Computed values

At the HSE06+D3 level, Nb2Re2S7Te [Pm] (+1.5% uniaxial strain along [010], other dimensions held) shows a mean nearest-neighbour (NN) spacing of 2.409 angstrom, a min. Re–1NN distance of 2.370 angstrom and a longest Re bond length in the first coordination shell of 2.659 angstrom.
At the DFT-r2SCAN level, BaCu2S2 [I4/mmm] (+1.5% uniaxial strain along [110], other dimensions held) shows a mean nearest-neighbour (NN) spacing of 2.573 angstrom, a min. Ba–1NN distance of 3.273 angstrom and a longest Ba bond length in the first coordination shell of 3.308 angstrom.